β-Si3N4(0001) with 6.0 NH2 and 6.0 NH per nm², N atom (in C2H10HfN3; bonded to 2 C and Hf; accepting an H bond from N) of the adsorbed product of the step N-Hf(NH2)(NMe2)2* + NH3 → N-Hf(NH2)2(NMe2)* + HNMe2 (earlier: Hf(NMe2)4 binds at N-H and loses NMe2 as HNMe2, then NH3 replaces the grafted group's NMe2 with NH2, releasing HNMe2), coverage 0.67 per nm² by r²SCAN ΔSCF on r²SCAN+rVV10 geometries (remark: its lab check passed, but had no case like this; the product may have lower forms) -> N 1s XPS peak position on a binding-energy scale zeroed at the adsorbate-free surface's vacuum level and calibrated with one measured line 401.24 eV, N 1s chemical shift referenced to the substrate's own N 1s line 0.82 eV, initial-state contribution to the N 1s core-level shift relative to the substrate peak 0.43 eV, ΔBE_final(N 1s) vs. substrate peak 0.39 eV
α-cristobalite SiO2 (101) with silanol number α_OH = 4.9 nm⁻² (single silanols), N atom (in C6H20InN3; bonded to 2 C and In; accepting an H bond from O) of reacted In(NMe2)3 (turned into C6H20InN3 (with H2 from the slab, on O)), at a coverage of 0.61/nm² by HSE06 ΔSCF on r²SCAN+rVV10 geometries (remark: its lab check passed, but had no case like this; other products may be lower) -> N 1s XPS peak position on a binding-energy scale zeroed at the adsorbate-free surface's vacuum level and calibrated with one measured line 404.16 eV